DFT results

| Compound | Space group | Case | Theory | Remark | Result |
|---|---|---|---|---|---|
| CoCuAl₅ (112̄0) surface | R3m | 7.0 Å slab | r2SCAN | - | surface energy 1.29 J/m2 |
| RbSr2O6I | R-3 | Br substituting for I, 1 in 4 | LDA | doubtful: it includes the strain energy of another functional's geometry | substitution energy 2.91 eV |